| crystal | symmetry | system | method | E_vac − E_VBM [eV] |
|---|---|---|---|---|
| trigonal ordered LaPtSb0.5P0.5 (11-20) surface | P3m1 | thickness t = 4.4 Å | SOGGA | 3.32 |
| SrAuP | P213 | (001) surface, 13.1 Å film | r2SCAN+SOC | 3.79 |
| monoclinic PtSSe | C2/m | free-standing 2D crystal, layer count 4 | HSE12 | 5.79 |
| monoclinic SbGaS2Te (010) surface | Cc | thickness t = 13.9 Å | N12 | 5.03 |
| 6H-PbI2 | - | free-standing 2D crystal, layer count 3 | rev-vdW-DF2 | 6.36 |
| trigonal TlBaAs (11-20) surface | P3m1 | thickness t = 11.5 Å | MGGAC | 3.62 |
| LiGdO2 | Pnma | (001) surface, 7.9 Å film | DFT-HSE06 | 5.19 |
| monoclinic InBiTe3 | P21/m | free-standing 2D crystal, layer count 2 | DFT-r2SCAN | 5.24 |
| trigonal PbCs2F6 (11-20) surface | P-3m1 | thickness t = 6.4 Å | DFT-HSE06 | 9.14 |
| monoclinic AgSbS2 (100) surface | P2/c | thickness t = 9.8 Å | HSE12 | 5.87 |
| monoclinic TiS2I2 | C2/m | free-standing 2D crystal, layer count 3 | r2SCAN+SOC | 5.84 |
| gamma-PdCl2 | P21/c | free-standing 2D crystal, layer count 4 | mTASK | 6.70 |
| tetragonal TaTiScO6 (100) surface | P42nm | thickness t = 4.7 Å | DFT-HSE06 | 8.99 |
| orthorhombic Zn3SSeTe (100) surface | Imm2 | thickness t = 10.1 Å | DFT-r2SCAN | 5.53 |
| Li2TlCl3 | - | (010) film, about 8 Å thick (on the ordered crystal's own axes) | DFT-PBEsol | 6.15 |
| orthorhombic ordered In0.5Ga0.5P0.5As0.5 (010) surface | Pmm2 | thickness t = 10.2 Å | optPBE-vdW | 5.00 |
| orthorhombic TlF3 (010) surface | Pnma | thickness t = 7.1 Å | DFT-HSE06 | 11.01 |
| tetragonal SnMgNa2Se4 (100) surface | I-4 | thickness t = 17.2 Å | MS1 | 6.09 |
| CaZrP2 | - | (11-20) film, about 9 Å thick (on the ordered crystal's own axes), with Mg for the outermost Ca | DFT-HSE06 | 4.61 |
| trigonal PbLa2I2 | P-3m1 | free-standing 2D crystal, 1 ML | rVV10 | 4.45 |
| rhombohedral ordered Cd0.5Zn0.5S0.75Te0.25 (11-20) surface | R3m | thickness t = 10.1 Å | GAM | 5.23 |
| rhombohedral GaCdAsS (11-20) surface | R3m | thickness t = 4.0 Å | DFT (LDA) | 5.88 |
| monoclinic LuRb3F6 (010) surface | C2/m | thickness t = 13.1 Å | DFT-HSE06 | 8.69 |
| tetragonal SnPb3S2Se2 (110) surface | P4/mmm | thickness t = 8.9 Å | DFT-r2SCAN | 4.33 |